formula, symmetry, functional, remark, enthalpy of formation [eV atom⁻¹]
CaInCo2Al8, Cmmm, DFT-r2SCAN, doubtful: it includes the strain energy of another functional's geometry, -0.29
GeBi2SeTe3, "Imm2, #44", DFT-PBE, -, -0.12
ordered In0.5GaAl0.5O3, "Cm, #8", DFT-PBE, -, -1.94
In4N3As, Pmm2, SevenNet-0 (machine-learned potential), -, 0.11